DFT results

When Cl4 Cu2 I2 Zn1 (space group P2) is calculated with r2SCAN+rVV10 with independent particles and HSE06's gap, where absorption reaches 1 per μm, the optical absorption edge taken at α = 1 μm⁻¹ is 0.58 eV.